Calculated properties

Compound	Symmetry	Theory	Density of electronic states g(E) within roughly 0.4 eV on either side of the Fermi level [states/eV per atom]	Spin polarization near EF [%]	Maximum local spin moment [Bohr magnetons]
cubic MoNiSi	#216	PBE	1.000	18.76	1.095